Q: What does HSE06 give for the point defect V_Ta⁰ (next to 4 Rh and 4 Ta) in Ta₅Rh (Cmmm) (36-atom cell, Ta-rich growth conditions) (remark: doubtful: it includes the strain energy of another functional's geometry)?
A: The defect formation enthalpy ΔH_f is 3.42 eV.

Task: estimate the r2SCAN+rVV10 result for a neutral Ga vacancy (9-fold site) in CaNiGa6 (P4/mmm) (32-atom cell, from the pure elements).
Answer: defect formation enthalpy ΔH_f 1.32 eV

Q: What does PET-OMat-S (machine-learned potential) give for the point defect Si_Co⁰ in Y₂RuCoSi₂ (P-4m2) (24-site supercell, all Δμ = 0 relative to the elemental phases)?
A: The defect formation enthalpy ΔH_f is 1.23 eV.

Task: estimate the r2SCAN+D3(BJ)-ATM+SOC result for the point defect V_Ga⁰ in PtGaGe (F-43m) (24-site supercell, all Δμ = 0 relative to the elemental phases) (remark: doubtful).
Answer: defect formation enthalpy ΔH_f 1.72 eV

Q: What does HSE06 give for the point defect V_C⁰ (site 2 of 6) in Cr₃WMo₂C₆ (P3m1) (48-site supercell, all Δμ = 0 relative to the elemental phases) (remark: doubtful: it includes the strain energy of another functional's geometry)?
A: The defect formation enthalpy ΔH_f is 2.24 eV.

Task: estimate the MACE-MPA-0 (machine-learned potential) result for the point defect V_Co⁰ in YbCoIn₅ (P4/mmm) (28-site supercell, all Δμ = 0 relative to the elemental phases).
Answer: defect formation enthalpy ΔH_f 0.40 eV

Task: estimate the HSE06 result for a neutral C interstitial in AgGa7 (Fm-3m) (32-atom cell, Ga-rich) (remark: doubtful: it includes the strain energy of another functional's geometry).
Answer: defect formation enthalpy ΔH_f 2.68 eV

Q: What does LDA give for a neutral O vacancy (4-fold site) in SrAuO2 (C2/m) (24-atom cell, from the pure elements) (remark: doubtful: it includes the strain energy of another functional's geometry)?
A: The defect formation enthalpy ΔH_f is 2.59 eV.